DFT results

Within SevenNet-l3i5 (machine-learned potential), Sc substituting for Hf in HfAsP [P4/nmm] (1 in 8) is found to have a substitution energy of -0.03 eV.
The point defect Zn<sub>Si</sub> (site 3 of 3) in orthorhombic Ca<sub>2</sub>RhPt<sub>3</sub>Si<sub>4</sub> [C222, #21] (1 out of 12) was studied in PET-OMat-S (machine-learned potential), where its substitution energy equals 0.88 eV.
Fe substituting for Nb in WNbS4 [P-6m2] (1 in 4) was studied in rev-vdW-DF2, where its substitution energy equals 1.51 eV.
The point defect Ge<sub>Sn</sub> in tetragonal MoSn<sub>2</sub> [I4/mcm, #140] (1 out of 16) was studied in MACE-MPA-0 (machine-learned potential), where its substitution energy equals 0.25 eV.
The point defect Be<sub>Al</sub> (site 2 of 2) in trigonal Ga<sub>2</sub>Al<sub>2</sub>As<sub>3</sub>Sb [P3m1, #156] (1 out of 8) was studied in vdW-DF3-opt1 (remark: doubtful: it includes the strain energy of another functional's geometry), where its substitution energy equals 0.71 eV.
The point defect Se<sub>Te</sub> (site 1 of 2) in monoclinic Y<sub>4</sub>SnPTe<sub>2</sub> [P2/m, #10] (1 out of 8) was studied in DFT-PBEsol, where its substitution energy equals -0.49 eV.
Within DFT-PBEsol, Pb substituting for In in InAl3P4 [P-4m2] (1 in 4) is found to have a substitution energy of 1.62 eV.
Bi substituting for Al in A15 Mo3Al [Pm-3n] (1 in 8) was studied in PET-OMAD-S (machine-learned potential), where its substitution energy equals 2.45 eV.